Calculated properties

Calculations on trigonal Ge2PoO6 (P-31m) with DD-RSH-CAM with spin-orbit coupling yield a theoretical bandgap energy of 3.20 eV.
With r2SCAN+rVV10, we obtain for monoclinic CaSiHF7 (Cm) a magnetic moment per atom of 0.00 Bohr magnetons per atom.
When HBO2 (phase not stated) is measured, the formation enthalpy is -794.25 kJ/mol, or -2.058 eV/atom (298.15 K). Calculations on monoclinic HBO2 (Cc) with DFT-r2SCAN yield a heat of formation of -1.95 eV/atom.
With DFT-r2SCAN, we obtain for trigonal LiNiSn2 (P-3m1) a V/N of 20.1 Å³/atom.